First-principles data

PBEsol, for the best-conducting or the mean polarisation run on Li3PdGa [R3m], wavelength: 633, thickness: 10 (remark: above a zero of ε1 at 4.44 eV that is too damped to count) finished: Epl of the lowest plasmon mode (best-conducting or average polarization) = 12.45 eV
r2SCAN+rVV10, for the best-conducting or the mean polarisation run on BaMg5In2Te [I4/mmm] finished: Epl of the lowest plasmon mode (best-conducting or average polarization) = 11.18 eV
r2SCAN+rVV10, for the best-conducting or the mean polarisation run on I [Cmcm] finished: Epl of the lowest plasmon mode (best-conducting or average polarization) = 5.19 eV
r2SCAN, for the best-conducting or the mean polarisation run on AgIr2S4 [P2/m] finished: Epl of the lowest plasmon mode (best-conducting or average polarization) = 1.08 eV